Computed values

Within PBE, β′-NbRu is found to have a density of 10.08 g/cm³, an energy above competing phases of 1 meV/atom, a cohesive energy of 7.06 eV/atom and a states at Fermi level of 1.25 per eV per atom. gadolinium trifluoride (#62) was studied in r2SCAN, where its shear modulus equals 55 GPa and its Young's modulus equals 143 GPa. Within r2SCAN, cubic Cd3Pd4Tb (Im-3m) is found to have a density of 10.71 g/cm³, an energy above competing phases of 11 meV/atom and a states at Fermi level of 0.26 per eV per atom. LiSc2Ga3 (P63/mmc) was studied in r2SCAN, where its net moment equals 0.03 μB/atom.